DFT results

compound, system, theory, remark, LDOS at EF (cation plane 1) [per eV per cation], LDOS at EF (cation plane 2) [per eV per cation], LDOS at EF (cation plane 3) [per eV per cation], LDOS at EF (cation plane 4) [per eV per cation], LDOS at EF (cation plane 5) [per eV per cation], LDOS at EF (cation plane 6) [per eV per cation]
shorted MFM stack of RuAl(110)/o-Hf₀.₅Zr₀.₅O₂(001) (Pca21)/RuAl(110), "8 cation planes thick, ordered alloy, CsCl-type RuAl strained to fit the film, abrupt single-domain model, polarization counted from cubic fluorite, with 1 O removed for each outermost cation at its top interface, polarized toward the top interface, planes counted from the interface that the polarization points away from", r2SCAN+rVV10, not checked against measurements, 0.071, 0.0044, 0.00038, 7e-05, 0.00040, 0.0067
(0001)-oriented wurtzite Al₀.₆₇Sc₀.₃₃N between shorted (111)-oriented platinum electrodes, "8 cation planes thick, ordered alloy with zigzag chains of the rarer cation, fcc Pt strained to fit the film, abrupt single-domain model, polarized from bottom to top, with one added N atom in the layer of cation plane 7 from the bottom, one per 55 Å², neutral cell, planes counted from the interface that the polarization points away from", r2SCAN+rVV10, not checked against measurements, 0.022, 0.0027, 0.00041, 0.0014, 0.0024, 0.027